Simulation summary

CaAl (Cmcm) by r²SCAN => intermediate-to-maximum principal plasma frequency ratio 0.48, fraction of incident solar radiation absorbed by a flat surface 38 %, LSPR quality factor −ε′/ε″ (λ = 1064 nm) 0.00, reflectivity at 1064 nm 67 %, 1064 nm reflectivity contrast between light polarizations 32 points
Ta<sub>4</sub>CN<sub>3</sub> (Pm-3m, #221) by r²SCAN => intermediate-to-maximum principal plasma frequency ratio 1, fraction of incident solar radiation absorbed by a flat surface 11 %, daylight transmittance at a film thickness of 10 nm 31 %, LSPR quality factor −ε′/ε″ (λ = 633 nm) 2.77, reflectivity at 633 nm 88 %, 633 nm reflectivity contrast between light polarizations 0 points
LiGa<sub>2</sub> (R-3m, #166) by r²SCAN => intermediate-to-maximum principal plasma frequency ratio 0.68, fraction of incident solar radiation absorbed by a flat surface 35 %, daylight transmittance at a film thickness of 10 nm 24 %, LSPR quality factor −ε′/ε″ (λ = 350 nm) 0.66, reflectivity at 350 nm 67 %, 350 nm reflectivity contrast between light polarizations 0 points
Tm3Mg11 (Immm) by r²SCAN => intermediate-to-maximum principal plasma frequency ratio 0.91, fraction of incident solar radiation absorbed by a flat surface 29 %, daylight transmittance at a film thickness of 200 nm 0.00 %, LSPR quality factor −ε′/ε″ (λ = 555 nm) 0.68, reflectivity at 555 nm 65 %, 555 nm reflectivity contrast between light polarizations 7 points